According to transition-state theory on r²SCAN+rVV10, the reaction N-H* + hexyne → N-(hexyne·H)* (hexyne = 3-hexyne) on β-Si3N4(0001) with 6.0 OH/nm² and 6.0 NH/nm² (1.50 nm² cell, gas at 10 Pa) (remark: this method missed its lab check on sticking probabilities; a higher saddle may lie on the way; an unconfirmed saddle; the slab has a lower form; with estimated vibrations) has a log10 of the prefactor of the reaction from the adsorbed state in s⁻¹ at 250 °C of 12.6 and a log10 of the rate constant from the adsorbed state in s⁻¹ at 250 °C of -22.9.